We ran r²SCAN+rVV10 on one HCl molecule in fluorosilicate glass (SiOF) with 7% F (modelled as Si36F8O68) (at one cell's lowest site, centred 3.05 Å from the nearest atom of the undisturbed glass, closest contact H to O 2.02 Å, at rest) (remark: the glass is a bond-switching model) and found that its net molecular charge (Bader) is 0.00 e, its bond distance within the molecule is 1.289 Å, its largest atomic displacement u$_{max}$ (glass atoms only) is 0.08 Å and its strain energy stored in the glass is 0.03 eV. We ran HSE06 ΔSCF on r²SCAN+rVV10 geometries on a surface O atom (bonded to H and Si, and to Hf of the adsorbate; level with the adsorbate-free surface's top heavy atom) beside the adsorbed product of the step Hf-O-H* + ZrCl4 → Hf-O-ZrCl3* + HCl (earlier: HfCl4 binds at O-H and loses Cl as HCl, then H2O replaces the grafted group's Cl with OH, releasing HCl (three times)) on α-cristobalite SiO$_2$ (101) with silanol number α$_{OH}$ = 4.9 nm⁻² (single silanols) (coverage 0.61 per nm²) (remark: its lab check passed, but had no case like this; the product may have lower forms) and found that its binding energy E$_b$ of the oxygen 1s level with respect to the vacuum level of the surface without adsorbates (calibrated to one measured line) is 539.86 eV and its O 1s binding energy shift relative to the substrate peak is 1.91 eV. We ran rev-vdW-DF2 on HfCpN adsorbed on Hf/N-terminated HfN(100) (remark: the program warned about an electronic state) and found that its d(Hf_ads–N_surf), shortest is 2.15 Å, its shortest adsorbate-surface Hf-Hf bond length is 2.99 Å, its d(C_ads–Hf_surf), shortest is 2.79 Å, its d(N_ads–Hf_surf), shortest is 1.95 Å, its longest hafnium-carbon bond length in the adsorbate is 2.65 Å and its longest carbon-carbon bond length in the adsorbate is 1.43 Å. When the aqueous conversion of [VO2(H2PO4)(H2O)3] (distorted octahedral, singlet, ligand bound by 1 phosphoryl O, protonated at phosphoryl O ×2) to [VO(H2PO4)(OH)2] (tetrahedral, singlet, ligand bound by 1 phosphoryl O, protonated at phosphoryl O ×2) (balanced by liquid water; ligand, in any protonation state: phosphate) is calculated with PBE0-D3(BJ)/SMD//B3LYP-D4 with no outer waters (remark: not checked against measurements), the ΔG°(25 °C) is -30.7 kJ mol⁻¹. We ran PBEsol ΔSCF on r²SCAN+rVV10 geometries on an N atom (bonded to 2 C and Al, and to Si of the surface; one of 2 alike) of intact adsorbed Al(NMe2)3 on clean Si(100)-p(2×2) surface with asymmetric dimers (coverage 0.85 per nm²) (remark: its lab check passed, but had no case like this) and found that its binding energy E$_b$ of the nitrogen 1s level with respect to the vacuum level of the surface without adsorbates (calibrated to one measured line) is 404.70 eV. When Nb_3 cluster adsorbed on Cu(111) (lowest form found, unreacted with the surface) is calculated with PBEsol (remark: the same calculation in r2SCAN+rVV10 missed its lab check), the per-atom dissociation energy of the supported cluster into isolated adatoms is 1.89 eV, the single-atom removal energy, referenced to an isolated adatom on the surface is 2.63 eV and the energy per atom above the bulk-metal reference is 1.86 eV. We ran r²SCAN+rVV10 on a freestanding anatase (I41/amd) TiO$_2$ (101) slab with 5 cation layers (bare) (remark: not checked against measurements; these methods wrongly put other TiO2 phases below rutile) and found that its total energy minus that of the bulk rutile (P42/mnm) phase is 201.9 meV per cation and its parent-crystal energy referenced to the bulk P42/mnm rutile phase is -4.3 meV per cation. We ran r2SCAN on As-doped 3C-SiC (F-43m) with 3.7% of the C sites substituted (1.8×10²¹ cm⁻³) (periodic array of neutral dopants, at the undoped r2SCAN lattice, no spin-orbit coupling) (remark: not checked against measurements) and found that its electron Fermi energy (E$_F$ − E$_c$) from the unperturbed host band structure at the same carrier concentration is 0.711 eV and its Fermi-level DOS of the undoped crystal in the rigid-band approximation (RBA) at the same electron density n is 4.3e+21 per eV per cm³. We ran r2SCAN on tantalum solute at the Σ3[1-10](112) symmetrical tilt grain boundary in body-centered cubic molybdenum (substituting on the most compressed Mo site, one solute atom per 0.73 nm²) (remark: this method missed its lab check) and found that its energy of the segregated solute minus that of the solute on a substitutional site in bulk Mo is 0.10 eV. When interstitial oxygen in amorphous gallium zinc oxide (Ga:Zn = 2:1) (at a site where it rests at charge 0 as a peroxide ion, with O bonded to Ga at 2.04 Å, Ga at 2.21 Å, and O bonded to Zn at 1.94 Å, Ga at 2.03 Å) is calculated with r2SCAN (remark: a learned potential made the glass; not checked against measurements, and a related check on crystals missed; one site in one model), the (0/−2) charge transition level above the VBM is 0.61 eV. We ran r²SCAN on HSE06 geometries on a vacancy of O next to a vacancy of Zr in monoclinic ZrO2 (space group P21/c) (charge -1, spin 1/2, on the O site with 3 Zr at a mean 2.09 Å, about C1 symmetry, nucleus: Zr with 7 O at 2.06 to 2.26 Å, 2.22 Å from the atom with the most spin) (remark: this charge is never the stable one; the isotropic part lacks core polarization; in a test radical the isotropic part was over 25% off the all-electron value) and found that its axial hyperfine parameter b of ⁹¹Zr (defined by A∥ = a + 2b) is 0.28 MHz. When pentakis(dimethylamido)tantalum adsorbed on non-crystalline Si$_3$N$_4$ with 4.3 surface NH$_2$ and 4.3 surface NH per square nanometer (1.16 nm² cell) is calculated with transition-state theory on optB88-vdW//r²SCAN+rVV10 (remark: not checked against measurements; one patch of a glass that a learned potential made; the slab has a lower form), the Arrhenius E$_a$ for molecular desorption at 250 °C is 1.16 eV, the log10(k$_{des}$/s⁻¹) for molecular desorption at 150 °C is 5.1, the log10(k$_{des}$/s⁻¹) for molecular desorption at 250 °C is 7.8, the log10(k$_{des}$/s⁻¹) for molecular desorption at 350 °C is 9.6 and the log10(k$_{des}$/s⁻¹) for molecular desorption at 450 °C is 10.9. When Zn interstitial in hydrogenated amorphous silicon carbonitride (a-SiCN:H, 39 at.% H) (charge 0, mean over cells) is calculated with PBEsol on r²SCAN geometries (remark: not checked against measurements; the glass is a bond-switching model), the activation barrier for moving 10 Å from the ground-state site is 1.87 eV. We ran r²SCAN + a Boltzmann size-effect model on LaCu$_2$ (space group P6/mmm) ((11-20) top surface, current in that plane and perpendicular to [0001], single crystal with fully diffuse surfaces) (remark: not checked against measurements; its bulk resistivity comes from a calculation that missed its lab check) and found that its electrical resistivity as a 5 nm thin film at 295 K is 28.3 μΩ·cm, its electrical resistivity as a 10 nm thin film at 295 K is 22.1 μΩ·cm and its electrical resistivity as a 20 nm thin film at 295 K is 19.1 μΩ·cm. When Al$_{0.67}$Sc$_{0.33}$N in the flat-layer P6_3/mmc-type hexagonal structure (planarity imposed), 4.17% of cation sites occupied by Lu (stress-free, one quasi-random Al30Sc16Lu2N48 cell) is calculated with HSE06 on r²SCAN+rVV10 geometries (remark: not checked against measurements), the valence-band maximum relative to that of the wurtzite phase, aligned at the anions is 1.32 eV and the CBO with respect to the wurtzite phase (anion-aligned, positive if higher than in wurtzite) is -0.70 eV. When rutile TiO2 ((100) film clamped to the lattice of MoO2, space group C2, the ideal rutile cell's axes) is calculated with PBEsol (remark: not checked against measurements), the a is 4.580 Å, the lattice parameter b is 4.846 Å, the unit-cell edge length c is 2.773 Å, the cell volume per formula unit is 30.77 Å³ and the maximum absolute deviation of the lattice angles α, β, γ from 90° is 0.1 °. When vacancy-compensated Zr-doped Al$_{0.75}$Sc$_{0.25}$N in the layered hexagonal phase, kept flat, with 6.25% Zr and 2.08% vacancies per cation site (stress-free, one quasi-random Al32Sc12Zr3N48 cell) is calculated with r2SCAN (remark: not checked against measurements), the energy difference from the wurtzite phase, E − E$_{wurtzite}$ is 94.0 meV per formula unit. We ran r²SCAN-D4//ωB97X-D3(BJ) on the gas-phase dissociative electron attachment e⁻ + Ru(C6H6)(chd) → Ru(chd)⁻ + C6H6 (chd: 1,3-cyclohexadiene) (remark: not checked against measurements) and found that its thermodynamic threshold (T = 0 K) is 2.62 eV. We ran HSE06 on r²SCAN geometries on an In atom (neighbours O at 2.11, 2.14, 2.17, 2.23, 2.24 and 2.33 Å; nearest metal Ga at 3.21 Å; 4.48 Å from the defect) at an O vacancy (charge +1; the missing O was bonded to 3 In and 1 Ga; nearest metals In at 1.9 Å, Ga at 2.2 Å, In at 2.7 Å, In at 3.4 Å and In at 3.6 Å) in amorphous 2:1:1 indium-gallium-zinc oxide (remark: not checked against measurements; a learned potential made the glass; this method's Ga and In couplings were 30 to 70% too small in two measured radicals; the isotropic part lacks core polarization; this form is never the stable one in HSE06) and found that its isotropic hyperfine constant A$_{iso}$ of ¹¹⁵In is 38.1 MHz, its ¹¹⁵In A-tensor principal value (smallest by absolute value) is 36.5 MHz, its principal hyperfine parameter A$_{ii}$ of ¹¹⁵In (second largest in magnitude) is 36.8 MHz and its largest-magnitude principal value of the ¹¹⁵In hyperfine tensor is 40.9 MHz. When antipolar orthorhombic (Pbca) ZrO2 with Yb on 6.25% of the cation sites and compensating vacancies on 1.56% of the O sites (stress-free, one quasi-random Zr30Yb2O63 cell) is calculated with r²SCAN+rVV10, the cell volume normalized per cation site is 33.93 Å³. We ran ωB97M-V//ωB97X-D3(BJ) on GeCl$_3$(NSi$_2$H$_6$)⁻(g) → GeCl$_3$(g) + NSi$_2$H$_6$⁻(g) (remark: not checked against measurements) and found that its ΔE of dissociation at 0 K is 2.55 eV. We ran harmonic transition-state theory on r²SCAN+rVV10//rev-vdW-DF2 on the reaction TiCpCl3* → TiCpCl2* + Cl* on Si-terminated TiSi(210) (axes b < c < a) (remark: the same calculation in rev-vdW-DF2 missed its lab check on barriers) and found that its log10 of the forward rate coefficient in s⁻¹ at 200 °C is 11.5, its log10 of the forward rate coefficient in s⁻¹ at 300 °C is 11.7, its log10 of the forward rate coefficient in s⁻¹ at 400 °C is 11.8, its log10(k$_{rev}$/s⁻¹) at 300 °C, per site at unit coverages is 6.9 and its log10 of the reactive sticking probability at 300 °C is 0.0. When the gas-phase reaction BCl2(OiPr) → BCl2(OH) + propene is calculated with r²SCAN-D4//PBE0-D3(BJ) (remark: not checked against measurements), the ΔrH(298 K) is 72.4 kJ mol⁻¹. When the gas-phase dissociative ionization e⁻ + InHEt → InH + C2H5⁺ + 2 e⁻ is calculated with r²SCAN-D4//ωB97X-D3(BJ) (remark: not checked against measurements), the thermodynamic threshold (T = 0 K) is 9.17 eV. When the product complex for the gas-phase ligand-exchange reaction AlH(CH$_3$)$_2$ + Al(C$_2$H$_5$)$_3$ → Al(C$_2$H$_5$)(CH$_3$)$_2$ + AlH(C$_2$H$_5$)$_2$ (singlet) is calculated with PBE0-D3(BJ)//ωB97X-D3(BJ) (remark: not checked against measurements), the enthalpy relative to the separated reactants at 298 K is -127.0 kJ mol⁻¹. When the aqueous cleavage of the Si-N bond of Si(OH)3-NHSiH3 (a cluster model of silicon nitride) by NH2O⁻ (3 further explicit waters, etchant at 1 mol/L, associative path) is calculated with LC-ωPBE-D3(BJ)/SMD//B3LYP-D4 (remark: this method missed its lab check; the change with temperature is unreliable; ωB97M-V's Si-N barriers are far below those from measured etch rates), the log10 of the reaction rate per bond in 1/s from the Eyring equation at 80 °C with 1 M etchant is 4.8. When gaseous GeH3(OtBu) (name: (tert-butoxy)germane) is calculated with ωB97M-V//ωB97X-D3(BJ), the energy of the optimised cation relative to the vertically ionised molecule is -0.53 eV. When the reaction of gaseous Co(CO)$_4$ with 2 SiH$_3$N(CH$_3$)$_2$(g) to give solid CoSi$_2$, 2 HN(CH$_3$)$_2$(g), 4 CO(g) and 2 H$_2$(g) is calculated with rev-vdW-DF2 (remark: this method missed its lab check, putting depositions too far uphill), the electronic energy change of the reaction, ΔE is 1.11 eV, the thermodynamic driving force as ΔG of reaction at 200 °C, each gas at 1 bar is -1.90 eV, the thermodynamic driving force as ΔG of reaction at 300 °C, each gas at 1 bar is -2.49 eV and the thermodynamic driving force as ΔG of reaction at 400 °C, each gas at 1 bar is -3.08 eV. When slip by [001] on (100) in Nb (space group Im-3m) is calculated with RPBE on r²SCAN geometries (remark: not checked against measurements), the γ$_{us}$ (normal relaxation only) is 1919 mJ/m². We ran optB88-vdW//rev-vdW-DF2 on the reaction Ru(PhEt)(chd)(g) + 8 O2(g) → Ru(s) + C6H6(g) + 8 CO2(g) + 6 H2(g) (PhEt: ethylbenzene, chd: 1,3-cyclohexadiene) (remark: this method missed its lab check, putting depositions too far uphill) and found that its electronic energy change of the reaction, ΔE is -31.71 eV, its thermodynamic driving force as ΔG of reaction at 200 °C, each gas at 1 bar is -36.05 eV, its thermodynamic driving force as ΔG of reaction at 300 °C, each gas at 1 bar is -36.76 eV and its thermodynamic driving force as ΔG of reaction at 400 °C, each gas at 1 bar is -37.49 eV. We ran harmonic transition-state theory on rev-vdW-DF2 on Ti(NH)F$_4$(a) → TiF$_4$(a) + NH(a), TiN(100), N/Ti termination (remark: this method missed its lab check on barriers; the barrier may be too low, as DFT didn't follow the whole path) and found that its log10 of the forward rate coefficient in s⁻¹ at 200 °C is -10.5, its log10 of the forward rate coefficient in s⁻¹ at 300 °C is -6.4, its log10 of the forward rate coefficient in s⁻¹ at 400 °C is -3.5 and its log10(k$_{rev}$/s⁻¹) at 300 °C, per site at unit coverages is 1.0. We ran harmonic transition-state theory on optB88-vdW//rev-vdW-DF2 on the transfer of one iodine atom from adsorbed MoI$_2$ to the Mo/N-terminated β-Mo$_2$N(001) surface to leave adsorbed MoI (remark: the same calculation in rev-vdW-DF2 missed its lab check on barriers; the program warned about an electronic state) and found that its log10 of the forward rate coefficient in s⁻¹ at 200 °C is 11.4, its log10 of the forward rate coefficient in s⁻¹ at 300 °C is 11.6 and its log10 of the forward rate coefficient in s⁻¹ at 400 °C is 11.7.